DFT results

amorphous InGaZnO4 of low density (5.53 g/cm³), O atom (bonded to 1 In and 2 Zn at 1.85 to 2.03 Å), defect-free, quenched sample 4 by HSE06 on r2SCAN geometries (remark: such values missed their lab check; a learned potential made the glass) => oxygen-17 quadrupolar coupling C_Q 5.22 MHz
gas-phase ion-pair dissociation e⁻ + HfBr$_2$ → HfBr⁺ + Br⁻ + e⁻ by r2SCAN-D4//ωB97X-D3(BJ) (remark: not checked against measurements) => thermochemical threshold at 0 K 8.20 eV
YZnSn (P6$_3$/mmc, #194), r2SCAN structure by r2SCAN+SOC => areal ballistic conductance for transport normal to the (0001) plane 0.0925 ×10¹⁵ S/m², areal ballistic conductance for transport normal to the (10-10) plane 0.145 ×10¹⁵ S/m², areal ballistic conductance for transport normal to the (11-20) plane 0.145 ×10¹⁵ S/m², areal ballistic conductance for transport normal to the (10-11) plane 0.145 ×10¹⁵ S/m²
CH$_3$N* ⟶ CH$_2$N* + H* dissociation on the mixed Ru/Si-terminated (110) facet of RuSi (CsCl type) by harmonic transition-state theory on rev-vdW-DF2 (remark: this method missed its lab check on barriers) => log₁₀ of the forward rate constant k$_f$ (s⁻¹) at 200 °C 4.8, log₁₀ of the forward rate constant k$_f$ (s⁻¹) at 300 °C 6.2, log₁₀ of the forward rate constant k$_f$ (s⁻¹) at 400 °C 7.2, log10 k$_b$ (s⁻¹ per site, unit coverages) at 300 °C 7.2